First-principles data

Within r²SCAN, manganese titanate in R3c, rhombohedral (at 4 GPa) (remark: doubtful) is found to have a mean electron effective mass of 2.39 m_e.
Within PBEsol, SnSiO4 in P-421m is found to have a mean electron effective mass of 0.28 m_e.
calcium phosphide in P-3m1, trigonal (+2% uniaxial strain along [11-20]) was studied in AM05, where its mean electron effective mass equals 0.50 m_e.
Pb4S2SeTe in Pmm2 was studied in r²SCAN, where its mean electron effective mass equals 0.29 m_e.
InGaAl2O6 in R3 (at 7.5 GPa) was studied in rSCAN, where its mean electron effective mass equals 0.34 m_e.
WMoO$_6$ in P2$_1$, monoclinic (+1% uniaxial strain along [100]) was studied in PBE (remark: doubtful), where its mean electron effective mass equals 0.45 m_e.
Within PBE+D3(BJ), WMoS$_4$ in C2/m, monoclinic (remark: doubtful) is found to have a mean electron effective mass of 0.57 m_e.
Within PBEsol+D3(BJ), GaAlO$_3$ in Cm, monoclinic is found to have a mean electron effective mass of 0.31 m_e.